Calculated properties

compound & space group & system & theory & remark & result \\
\hline
amorphous oxide of In and Zn in the atomic ratio 1:1 & - & Zn atom (bonded to 4 O at 1.91 to 2.06 Å), melt-quench model no. 2, without defects & r2SCAN & such values missed their lab check; a learned potential made the glass & quadrupole coupling C_Q of ⁶⁷Zn -12.9 MHz; field-gradient asymmetry η 0.75 \\
gas-phase dissociation GeH2(NCMe) → GeH2 + MeCN & - & NCMe: acetonitrile & B2GP-PLYP-D3(BJ)//ωB97X-D3(BJ) & not checked against measurements & bond dissociation energy at 0 K 0.71 eV \\
gas-phase dissociative electron attachment e⁻ + SeH(NHMe) → Se(NHMe) + H⁻ & - & - & ωB97M-V//ωB97X-D3(BJ) & not checked against measurements & thermochemical threshold energy at 0 K 1.97 eV \\
clean MgO(100) & - & Si atom (bonded to 3 Cl and Si) of intact adsorbed Si2Cl6, areal coverage of 0.71 per square nanometer & r2SCAN+rVV10 & a bond of the surface opens & shortest bond length Si-Cl 2.04 Å; longest bond length Si-Cl 2.07 Å; bond length Si-Si 2.40 Å; height above the adsorbate-free surface's top heavy atom 3.4 Å \\
Si(001)-(2×1)-Cl surface with SB steps (rebonded) & - & reaction Ge2H6(g) + Cl* → GeH3* + GeH3Cl(g) (exchange with a surface group; the two bonds swap partners) at a surface Si atom that is rebonded to a step, 4.73 nm² slab cell & RPBE//r2SCAN+rVV10 & not checked against measurements; other bonds change too; the product isn't quite the equation's & reaction energy (from the separated reactants to the separated products) 1.51 eV; reaction energy (from the separated reactants to the adsorbed products, before desorption) 2.28 eV; desorption energy of the gaseous product -0.77 eV \\
rhodium aluminide & No. 221 & free-standing wire, 0.49 nm across and running along [110],, wire stoichiometry Al$_{3}$Rh$_{3}$, 6 atoms in the 1D unit cell & PBEsol on rescaled r2SCAN geometries & this method missed its lab check on elements' work functions; counted from a Fermi level inside its gap & work function 4.45 eV \\
the reaction 5 Al(N(CH3)2)3(g) + Ti(N(CH3)2)2Cl2(g) → Al3Ti(s) + 2 AlCl(g) + 17 CH3NCH2(g) + 17/2 H2(g) & - & - & RPBE//rev-vdW-DF2 & this method missed its lab check, putting depositions too far uphill & electronic reaction energy 22.21 eV; reaction free energy with each gas at 1 bar (200 °C) 3.83 eV; reaction free energy with each gas at 1 bar (300 °C) 0.64 eV; reaction free energy with each gas at 1 bar (400 °C) -2.56 eV \\
the gas-phase ion-pair formation e⁻ + CuCl(PF3) → CuCl⁻ + PF3⁺ + e⁻ & - & - & PBE0-D3(BJ)//ωB97X-D3(BJ) & not checked against measurements & thermochemical threshold energy at 0 K 11.40 eV \\
gaseous MoCl2Br2 & - & name: dibromodichloromolybdenum & ωB97X-D3(BJ) & - & zero-point energy 0.120 eV; lowest harmonic wavenumber 66 cm-1; highest harmonic wavenumber 453 cm-1 \\
the reaction SiHBr* → SiBr* + H* on Si-terminated NbSi2(10-12) & - & - & RPBE//rev-vdW-DF2 & - & activation barrier from the adsorbed reactant 0.02 eV \\
alpha-gallium(III) nitride & - & substitutional aluminum impurity at the gallium site paired with interstitial nitrogen, charge +2, spin 1/2, about C1 symmetry, nucleus: Ga with 4 N at 1.92 to 1.97 Å, 5.36 Å from the atom with the most spin & DD-PBE0 on HSE06 geometries & - & quadrupole coupling eQVzz/h of ⁶⁹Ga -9.47 MHz; net spin on the atom (in its Voronoi cell) 0.002 electrons \\
substrate-free Hf$_{0.5}$Zr$_{0.5}$O$_{2}$ film with a thickness of 12 cation layers, cut parallel to the (101) plane of the polar Pca21 crystal & - & polar axis along c, alternating Hf and Zr planes, 3 H$_{2}$O adsorbed on each surface and 1 H⁺ transferred from the positive to the negative surface per 37 Å² cell & r2SCAN+rVV10 & not checked against measurements & change from the bulk in the spacing between cation layers 7 and 8 (counted from the polarization's positive face) -0.3 %; change from the bulk in the spacing between cation layers 8 and 9 (counted from the polarization's positive face) 0.2 %; change from the bulk in the spacing between cation layers 9 and 10 (counted from the polarization's positive face) -0.7 %; change from the bulk in the spacing between cation layers 10 and 11 (counted from the polarization's positive face) 1.2 %; change from the bulk in the spacing between cation layers 11 and 12 (counted from the polarization's positive face) -4.0 % \\
beta-silicon nitride & No. 176 & substitutional phosphorus impurity at the nitrogen site, N site type: 3 × Si at mean 1.74 Å, spin polarization 1 μB at q = -1 and 0 μB at q = -2, metastable minimum used for q = -1 & DD-r2SCAN + one-dimensional multiphonon theory with HSE06 coupling & one charge is never the lowest (negative U); depends on where the coupling is taken; such values missed their lab check badly, and real capture can be far faster & direct multiphonon capture cross-section at 300 K (electron capture at charge -1) 1.8e-20 cm² \\
α-cristobalite SiO$_{2}$(101) with 4.9 single Si-OH groups per nm² & - & reaction OH* + MeSO3H → O3SMe* + H2O (surface group's replacement), 1.63 nm² slab cell & transition-state theory on ωB97M-V//r2SCAN+rVV10 with a CCSD(T) cluster correction & not checked against measurements & log10 of the rate constant of crossing the barrier in s⁻¹ (from the adsorbed state, 400 °C) 5.2 \\
Mg and Ta co-doped wurtzite AlN (16.7% and 8.33% of cation sites, respectively) & - & (0001)-oriented film at +2% epitaxial strain, biaxial, one Al$_{36}$Mg$_{8}$Ta$_{4}$N$_{48}$ special quasirandom structure, uniform switching through the hexagonal layered (h-BN-type) phase & r2SCAN+rVV10 & this method missed its lab check; real films switch at far lower fields & intrinsic coercive field from the path's steepest slope (forward) 20.0 MV/cm; intrinsic coercive field from the path's steepest slope (backward) 18.5 MV/cm \\
gas-phase reaction Nb2Br10 → 2 NbBr5 & - & - & optB88-vdW//PBE0-D3(BJ) & not checked against measurements & dissociation enthalpy at 298 K 47.9 kJ/mol \\